Simulation summary

| Compound | Symmetry | Method | Result |
|---|---|---|---|
| Zr3NiIr2InGa2 | Amm2 | r²SCAN | unscreened Drude plasma energy 2.67 eV; smallest principal value of unscreened ħω_p 1.14 eV; lowest volume plasmon energy E$_{p}$ 15.59 eV; solar absorptance at zero transmittance 45 %; T$_{vis}$ of a 10 nm film 20 %; width of the hyperbolic region 0.13 eV |
| Sr-Ni-Zn compound SrNi$_{3}$Zn$_{2}$ | No. 191 | r²SCAN | unscreened Drude plasma energy 4.59 eV; smallest principal value of unscreened ħω_p 3.08 eV; lowest volume plasmon energy E$_{p}$ 7.53 eV; Q$_{LSP}$ (−ε′/ε″) at 633 nm 0.66; solar absorptance at zero transmittance 38 %; T$_{vis}$ of a 10 nm film 38 % |
| Ta-Mo-Pt compound Ta$_{5}$Mo$_{4}$Pt | No. 123 | r²SCAN | unscreened Drude plasma energy 4.72 eV; smallest principal value of unscreened ħω_p 4.14 eV; lowest volume plasmon energy E$_{p}$ 23.21 eV; Q$_{LSP}$ (−ε′/ε″) at 633 nm 0.12; solar absorptance at zero transmittance 36 %; T$_{vis}$ of a 10 nm film 20 % |
| calcium iridium phosphide Ca$_{2}$Ir$_{2}$P | No. 15 | r²SCAN | unscreened Drude plasma energy 2.41 eV; smallest principal value of unscreened ħω_p 1.34 eV; lowest volume plasmon energy E$_{p}$ 14.30 eV; solar absorptance at zero transmittance 54 %; T$_{vis}$ of a 10 nm film 38 %; width of the hyperbolic region 0.00 eV |
| Ir-Pt-Zn compound IrPtZn$_{6}$ | No. 25 | r²SCAN | unscreened Drude plasma energy 5.62 eV; smallest principal value of unscreened ħω_p 4.06 eV; lowest volume plasmon energy E$_{p}$ 16.13 eV; Q$_{LSP}$ (−ε′/ε″) at 633 nm 0.43; solar absorptance at zero transmittance 36 %; T$_{vis}$ of a 10 nm film 27 % |
| Mg-Ru-Ga compound Mg$_{4}$RuGa$_{5}$ | No. 107 | r²SCAN | unscreened Drude plasma energy 3.77 eV; smallest principal value of unscreened ħω_p 3.40 eV; lowest volume plasmon energy E$_{p}$ 13.98 eV; Q$_{LSP}$ (−ε′/ε″) at 633 nm 0.25; solar absorptance at zero transmittance 35 %; T$_{vis}$ of a 10 nm film 14 % |
| calcium copper silver antimonide Ca$_{2}$Cu$_{3}$AgSb$_{4}$ | No. 115 | r²SCAN | unscreened Drude plasma energy 4.50 eV; smallest principal value of unscreened ħω_p 2.02 eV; lowest volume plasmon energy E$_{p}$ 13.50 eV; solar absorptance at zero transmittance 48 %; T$_{vis}$ of a 10 nm film 27 %; width of the hyperbolic region 0.66 eV |
| trigonal Bi₄AuTe₇ | P-3m1, #164 | r2SCAN+rVV10 | unscreened Drude plasma energy 1.62 eV; smallest principal value of unscreened ħω_p 0.99 eV; lowest volume plasmon energy E$_{p}$ 16.46 eV; solar absorptance at zero transmittance 38 %; T$_{vis}$ of a 10 nm film 8 %; width of the hyperbolic region 0.00 eV |
| Nb-Ni compound NbNi$_{8}$ | No. 139 | r²SCAN | unscreened Drude plasma energy 4.16 eV; smallest principal value of unscreened ħω_p 4.07 eV; lowest volume plasmon energy E$_{p}$ 12.60 eV; Q$_{LSP}$ (−ε′/ε″) at 633 nm 0.27; solar absorptance at zero transmittance 33 %; T$_{vis}$ of a 10 nm film 13 % |
| Ta-Nb-Mn compound TaNb$_{2}$Mn | No. 139 | r²SCAN | unscreened Drude plasma energy 6.29 eV; smallest principal value of unscreened ħω_p 4.87 eV; lowest volume plasmon energy E$_{p}$ 11.09 eV; Q$_{LSP}$ (−ε′/ε″) at 633 nm 0.02; solar absorptance at zero transmittance 35 %; T$_{vis}$ of a 10 nm film 16 % |
| Hf-Pd-Ga compound HfPd$_{9}$Ga$_{2}$ | No. 123 | r²SCAN | unscreened Drude plasma energy 3.51 eV; smallest principal value of unscreened ħω_p 3.04 eV; solar absorptance at zero transmittance 41 %; T$_{vis}$ of a 10 nm film 13 %; width of the hyperbolic region 0.00 eV; interband ε$_{2}$ averaged over 800–2500 nm 36 |
| Mg-Pd-Ga-Al compound MgPd$_{4}$GaAl$_{2}$ | No. 166 | r²SCAN | unscreened Drude plasma energy 7.09 eV; smallest principal value of unscreened ħω_p 6.13 eV; lowest volume plasmon energy E$_{p}$ 16.31 eV; Q$_{LSP}$ (−ε′/ε″) at 633 nm 3.4; solar absorptance at zero transmittance 25 %; T$_{vis}$ of a 10 nm film 67 % |